rev-vdW-DF2 run on the reaction SiCl3N(CH3)2* → SiCl2N(CH3)2* + Cl* on Si/Ti-terminated Ti5Si3(0001) (remark: the program warned about an electronic state; the saddle is mainly another motion than the bond's breaking) finished: length of the breaking Si-Cl bond in the transition state = 2.10 Å, imaginary frequency of the transition state (magnitude, rigid slab) = 96 cm^-1, net QTAIM charge on the adsorbate in the transition state = -0.20 e, zero-point vibrational energy correction to the forward reaction barrier = -0.02 eV
PBEsol ΔSCF on r²SCAN geometries run on zinc-blende GaP in F-43m, Si on P's site, charge -1, atom: Si with 4 Ga at 2.35 Å, part of the defect (remark: such values missed their lab check; one k-point can split like atoms by about 0.3 eV; the frozen core may make Si's shifts 10 to 20% too large) finished: Si 2p BE shift referenced to the silicon-on-gallium defect with charge +1 = -3.21 eV
PBEsol on rescaled r²SCAN geometries run on trigonal Ni2Al3 in #164, freestanding nanowire (growth direction [0001], diameter 0.84 nm), 20 atoms/cell, cell formula Al12Ni8 (remark: this method missed its lab check on elements' work functions) finished: workfunction ϕ = 4.51 eV
LAK on r²SCAN geometries run on InGaZnO4 (R3m) with Ce on 11.1% of the In sites (1.4×10²¹ cm⁻³), crystal with Ga and Zn in separate layers, periodic array of neutral dopants, at the undoped r2SCAN lattice, no spin-orbit coupling (remark: not checked against measurements) finished: calculated undoped band-gap energy Eg0 = 1.981 eV
PBEsol ΔSCF on r²SCAN+rVV10 geometries run on clean AlN(10-10) surface, C atom (in C4F3; bonded to 2 C, and to N of the surface) of reacted hexafluorobutadiene (split into 3 × F (on Al) and C4F3 (on Al and N)), areal coverage of 1.08 per square nanometer (remark: its lab check passed, but had no case like this; other products may be lower; less sure, as electrons probably drifted into a level that the hole pulls down) finished: EB(C 1s) (adsorbate-free surface E_vac = 0, calibrated to one experimental line) = 291.31 eV
harmonic transition-state theory on RPBE//rev-vdW-DF2 run on the reaction CHCC* → CCC* + H* on Al/Ru-terminated RuAl(110) finished: lg(k_fwd/s⁻¹) at 200 °C = 4.1, lg(k_fwd/s⁻¹) at 300 °C = 5.8, lg(k_fwd/s⁻¹) at 400 °C = 6.9, log10 of the reverse rate coefficient in s⁻¹ per surface site at 300 °C, for unit coverages of the reacting species = 6.9
scalar-relativistic r²SCAN run on free pair of neutral tantalum and lead atoms, energetically lowest electronic state obtained finished: energy of the highest occupied orbital at an internuclear distance of 1.6 Å = -4.30 eV, energy of the highest occupied orbital at an internuclear distance of 1.8 Å = -4.71 eV, energy of the highest occupied orbital at an internuclear distance of 2 Å = -4.82 eV, energy of the highest occupied orbital at an internuclear distance of 2.2 Å = -4.75 eV, energy of the highest occupied orbital at an internuclear distance of 2.4 Å = -4.42 eV
DD-PBE0 on HSE06 geometries run on ZnO, N-In pair (N_O–In_Zn), charge +1, spin 1/2, about C1 symmetry, nucleus: Zn with 3 O at 1.95 to 1.99 Å and 1 N at 1.99 Å, 1.99 Å from the atom with the most spin finished: CQ(⁶⁷Zn) = -8.49 MHz, spin density integrated over the atom's Voronoi cell = 0.024 electrons